Computed values

Formula; System; Method; net adsorbate charge (Bader partitioning of the electron density) [e]; Adsorption-induced work function change [eV]; Highest harmonic wavenumber of the adsorbate [cm⁻¹]
COOH on CH₂CHCH₂-precovered Mo(110) (2.7 CH₂CHCH₂/nm²); 1.12 nm² surface supercell; rev-vdW-DF2; -1.10; -0.10; 3518